Computed values

Task: estimate the r2SCAN meta-GGA result for Co₂CuSi₂ (P4/mbm).
Answer: real relative permittivity (n² − k²) at 633 nm 5.9 and imaginary part of the dielectric function at 633 nm 17

Task: estimate the r2SCAN meta-GGA result for Ga₂MgPd₂ (P4/mbm).
Answer: real relative permittivity (n² − k²) at 633 nm -7.0 and imaginary part of the dielectric function at 633 nm 18

Q: What does r2SCAN meta-GGA give for AuInLa₆ (I4/mmm)?
A: The real relative permittivity (n² − k²) at 633 nm is -12 and the imaginary part of the dielectric function at 633 nm is 23.

Task: estimate the r2SCAN meta-GGA result for CaLaNiRh (Amm2).
Answer: real relative permittivity (n² − k²) at 633 nm 1.6 and imaginary part of the dielectric function at 633 nm 19

Q: What does r2SCAN meta-GGA give for LaIn2Sn2 (Cmcm)?
A: The real relative permittivity (n² − k²) at 633 nm is -20 and the imaginary part of the dielectric function at 633 nm is 23.

Task: estimate the r2SCAN meta-GGA result for CaMg₅Sr₂ (I4/mmm).
Answer: real relative permittivity (n² − k²) at 633 nm -9.8 and imaginary part of the dielectric function at 633 nm 11

Q: What does r2SCAN meta-GGA give for Pd6Cu2Sn (C2/m)?
A: The real relative permittivity (n² − k²) at 633 nm is -12 and the imaginary part of the dielectric function at 633 nm is 20.

Task: estimate the r2SCAN meta-GGA result for B₂C₂Ni₂ScY (P4mm).
Answer: real relative permittivity (n² − k²) at 633 nm 4.2 and imaginary part of the dielectric function at 633 nm 22

Q: What does r2SCAN meta-GGA give for Ga₄La₂PdZn₃ (P4̄m2)?
A: The real relative permittivity (n² − k²) at 633 nm is -6.1 and the imaginary part of the dielectric function at 633 nm is 23.

Task: estimate the r2SCAN meta-GGA result for Au₁₁LaSn (C2/m).
Answer: real relative permittivity (n² − k²) at 633 nm -13 and imaginary part of the dielectric function at 633 nm 16

Task: estimate the r2SCAN meta-GGA result for Ag₂Zn₁₅Zr₂ (R3̄m).
Answer: real relative permittivity (n² − k²) at 633 nm 1.1 and imaginary part of the dielectric function at 633 nm 18

Task: estimate the r2SCAN meta-GGA result for Ge₂PdZr₂ (C2/m).
Answer: real relative permittivity (n² − k²) at 633 nm 4.7 and imaginary part of the dielectric function at 633 nm 21